Within DFT (r2SCAN), ordered Fe2Sb0.25As0.5P0.25 (Imm2, No. 44) (remark: doubtful) is found to have a ΔE_f of 0.00 eV atom⁻¹.
Within HISS, YGaH6 (R-3m, No. 166) ((0001) in-plane biaxial strain of +2%) is found to have an atomic volume of 8.8 A^3/atom.
Within hybrid DFT (HSE06), ordered In0.25Al0.75N (Amm2, No. 38) (uniaxial strain ε = -2.4% along [100]) is found to have a theoretical band gap of 3.09 eV.
Within DFT-PBEsol, ordered Ba0.5Ca0.5Ge2S5 (P1, No. 1) (remark: doubtful) is found to have a relative permittivity ε_r (electronic contribution, averaged over directions) of 9.033 and a static refractive index n(0) averaged over directions of 3.005.
Pt3SeS5 (R3, No. 146) was studied in r2SCAN+D3(BJ), where its frequency of the lowest Γ-point optical mode (negative values denote imaginary frequencies) equals 113.9 cm^-1.
NaSnAs (P63mc, No. 186) was studied in PBEsol+D3(BJ) (remark: without LO-TO splitting), where its highest phonon wavenumber at q = 0 (without LO–TO splitting) equals 232 cm^-1.
Within DFT (LDA), ordered LiBa0.5Sr0.5Sb (P-4m2, No. 115) is found to have a theoretical minimum direct band gap of 1.438 eV.
BaAuNiGa (R3m, No. 160) was studied in DFT-PBEsol, where its atomic volume equals 23.0 A^3/atom.
Ag2SiSe3 (P21/c, No. 14) (uniaxial strain ε = -1.2% along [010]) was studied in hybrid DFT (HSE06), where its theoretical minimum direct band gap equals 1.863 eV, its ΔE vs. the undeformed cell equals 0.376 meV/atom and its uniaxial stress (tension positive) equals -0.432 GPa.
ordered Sc0.375In0.375Ga0.25N (P2/m, No. 10) (+2.4% (010) biaxial strain, out-of-plane dimension fixed) was studied in DFT-PBEsol (remark: doubtful), where its relative permittivity ε_r (electronic contribution, averaged over directions) equals 10.16 and its static refractive index n(0) averaged over directions equals 3.188.
Within rVV10, BiGaO2S (P4mm) is found to have an electron effective mass m* of 0.30 m_e.
Within DFT (r2SCAN), NiAl7 (Fm-3m, No. 225) (at the lattice parameters of TiAl7) is found to have a magnetic moment of 0.00 μB per atom.
Within DFT-PBEsol, ordered Ta2Ge0.5Si0.5 (I422, No. 97) is found to have a bulk modulus B_0 of 222 GPa.
Sc2Te (I4/mmm, No. 139) ((001) in-plane biaxial strain of +1.5%) was studied in PET-OMat-S (machine-learned potential) (remark: without LO-TO splitting), where its highest phonon wavenumber at q = 0 (without LO–TO splitting) equals 263 cm^-1.
CsYSe2 (R-3m) was studied in DFT-PBEsol, where its ΔE_f equals -1.76 eV atom⁻¹.
AgAl2S3I (Cm, No. 8) was studied in DD-r2SCANH, where its theoretical band gap equals 3.69 eV.
ordered Ta0.5Nb1.5Ni (Amm2, No. 38) ((100) in-plane biaxial strain of -0.8%) was studied in r2SCAN+SOC, where its electronic DOS in a window of about ±0.2 eV centered on the Fermi energy equals 0.804 states/eV per atom, its ΔE vs. the undeformed cell equals 1.025 meV/atom and its average in-plane normal stress (+ tensile, − compressive) equals -1.260 GPa.
Within PBEsol+D3(BJ), NaBaAs (F-43m, No. 216) is found to have a hole effective mass (harmonic mean over directions) of 1.221 m_e, a shear modulus (VRH average) of 11.88 GPa, a Young's modulus (Voigt–Reuss–Hill average) of 31.62 GPa, an elastic constant C11 of 55.82 GPa and an elastic constant C12 of 18.79 GPa.
Co3Ir (P-6m2, No. 187) was studied in hybrid DFT (HSE06), where its atomic volume equals 12.8 A^3/atom.
Within DFT-PBEsol, cubic titanium disulfide (Fd-3m, No. 227) ((110) in-plane biaxial strain of -2.25%) (remark: doubtful) is found to have a frequency of the lowest Γ-point optical mode (negative values denote imaginary frequencies) of 89.26 cm^-1.
Within DFT (LDA), Ag2CaPbCl6 (R3, No. 146) is found to have an atomic volume of 24.5 A^3/atom.
Mg2PtSn (P63/mmc, No. 194) was studied in hybrid DFT (HSE06), where its atomic volume equals 19.4 A^3/atom.
Ba2Bi2O2Te2S (C2/m, No. 12) was studied in SevenNet-0 (machine-learned potential), where its shear modulus (VRH average) equals 13.64 GPa, its Young's modulus (Voigt–Reuss–Hill average) equals 35.97 GPa, its Γ-point frequency of the computational cell's topmost phonon branch equals 470.1 cm^-1, its mixing energy relative to Ba2Bi2O2S3 and Ba2Bi2O2Te3 in the C2/m structure equals -10.84 meV/atom, its Poisson's ratio (Voigt–Reuss–Hill average) equals 0.318 and its isotropic aggregate V_P equals 2.827 km/s.
Hf3Ge3N8 (R-3m) (-1.5% biaxial strain in the (11-20) plane) was studied in DFT (r2SCAN), where its frequency of the lowest Γ-point optical mode (negative values denote imaginary frequencies) equals 91.08 cm^-1, its relative permittivity ε_r (electronic contribution, averaged over directions) equals 7.596 and its static refractive index n(0) averaged over directions equals 2.756.